1. Y6ScInN8 (P2/m): r2SCAN0 calculated minimum direct energy gap 2.460 eV
2. 1T-TiSe2, uniaxial ε_[1-100] = +1.5%, ε⊥ = 0: r2SCAN+D3(BJ) average nearest-neighbor distance 2.549 Å, shortest bond length from Se to its first coordination sphere 2.549 Å, distance from selenium to the furthest atom in its first coordination sphere 2.561 Å
3. trigonal C1 Si1 (P3m1, No. 156): RS-DDH calculated band gap 2.8 eV [observed: C1 Si1 (phase not stated): band gap = 2.9 eV]
4. Chevrel-phase UMo6S8: PET-OMat-S (machine-learned potential) Voigt–Reuss–Hill shear modulus 55.71 GPa, E_Hill 138.3 GPa, elastic stiffness constant C11 138.1 GPa, elastic stiffness constant C12 39.55 GPa, elastic stiffness constant C13 61.81 GPa, elastic stiffness constant C33 232.7 GPa
5. tetragonal Al1 Co5 Cu1 (I4mm, No. 107): r2SCAN meta-GGA density of states N(E) averaged over approximately EF ± 0.2 eV 0.603 states/eV per atom, spin polarisation of the electronic states near the Fermi level -54.89 %, max. atomic spin moment ms 1.907 μ_B
6. OsO4 (I-42m): r2SCAN+D3(BJ) elastic stiffness constant C33 25.90 GPa, elastic stiffness constant C44 13.41 GPa, Poisson's ratio (Voigt–Reuss–Hill average) 0.206
7. orthorhombic Ag2 Co1 Cu6 Ni6 (Fmm2, No. 42): PBEsol+DMFT calculated band gap 0.0 eV
8. SnSTe (Aem2): rev-vdW-DF2 density of states N(E) averaged over approximately EF ± 0.2 eV 0.393 states/eV per atom